Computed values

- monoclinic MnVSe₃F (Cm, No. 8): r2SCAN+rVV10 (remark: the magnetic order is undecided) net magnetic moment μ 0.83 Bohr magnetons per atom